With r2SCAN+rVV10, we obtain for TiN(001) on LiGaO2(100) (β-NaFeO2 structure) a film–substrate separation of 2.10 Å.